First-principles data

Within transition-state theory on HSE06-D3(BJ)//r²SCAN+rVV10, the reaction O-H* + HfCp(OMe)3 → O-Hf(C5H5)(OMe)2* + MeOH (HfCp(OMe)3 = (cyclopentadienyl)trimethoxohafnium) at a full inhibitor layer of acetic acid (bound by AcOH + OH* → C2H3O2* + H2O; 3.4 per nm²), less one molecule per cell, on a-SiO2 slab with 4.1 surface OH per nm² (1.45 nm² periodic slab, gas held at 10 Pa) (remark: not checked against measurements; one patch of a glass that a learned potential made; the slab has a lower form; with estimated vibrations) is found to have a log10 of net reaction events per site per second at 150 °C, disregarding competing reactions of 2.4, a log10 of net reaction events per site per second at 250 °C, disregarding competing reactions of 1.0 and a log10 of net reaction events per site per second at 350 °C, disregarding competing reactions of 0.1.
The reaction [C6H4N3]* + MoCl5 → Cl* + [C6H4N3]MoCl4 at a full inhibitor layer of benzotriazole (bound by benzotriazole + NH2* → C6H4N3* + NH3; 3.4 per nm²) on amorphous Si3N4 surface with 4.3 NH2 nm⁻² and 4.3 NH nm⁻² (1.16 nm² periodic slab, gas held at 10 Pa) was studied in transition-state theory on HSE06-D3(BJ)//r²SCAN+rVV10 (remark: not checked against measurements; from a constrained structure, not a true saddle; its edge-sharing tetrahedra may be unusually reactive; one patch of a glass that a learned potential made; the slab has a lower form; with estimated vibrations), where its log10 of net reaction events per site per second at 250 °C, disregarding competing reactions equals -7.4, its log10 of net reaction events per site per second at 400 °C, disregarding competing reactions equals -6.2 and its log10 of net reaction events per site per second at 550 °C, disregarding competing reactions equals -5.4.
Within transition-state theory on optB88-vdW//r²SCAN+rVV10, the reaction SiH3(NiPr2) → SiH2(NiPr2)* + H* (SiH3(NiPr2) = (diisopropylamino)silane) at a full inhibitor layer of aniline (bound by aniline → C6H6N* + ½ H2; 1.9 per nm²), less one molecule per cell, on bare (0001) face of ruthenium (1.57 nm² periodic slab, gas held at 10 Pa) (remark: not checked against measurements; an upper limit; other bonds change too; with estimated vibrations) is found to have a log10 of net reaction events per site per second at 150 °C, disregarding competing reactions of 4.3, a log10 of net reaction events per site per second at 250 °C, disregarding competing reactions of 4.3 and a log10 of net reaction events per site per second at 350 °C, disregarding competing reactions of 4.3.